Computed values

crystal; space group; system; theory; remark; result
Sn5SbAs6; Cm; +1% biaxial strain in the (100) plane, other dimensions held; PBE+D3(BJ); doubtful: it includes the strain energy of another functional's geometry; strain energy 6.919 meV atom⁻¹
Sn5Ge6Si3; No. 160; -1.5% biaxial strain in the (0001) plane, other dimensions held; PET-OMat-S+D3(BJ) (machine-learned potential); -; "strain energy 4.917 meV atom⁻¹; ⟨σ∥⟩ (tension positive) -2.068 GPa"
InScZnO4; R3m; -1.6% biaxial strain in the (11-20) plane; PET-OMat-S (machine-learned potential); -; "strain energy 4.107 meV atom⁻¹; ⟨σ∥⟩ (tension positive) -3.106 GPa"
GST124; No. 160; +3% biaxial strain in the (0001) plane; rev-vdW-DF2; -; "strain energy 11.07 meV atom⁻¹; ⟨σ∥⟩ (tension positive) 1.892 GPa"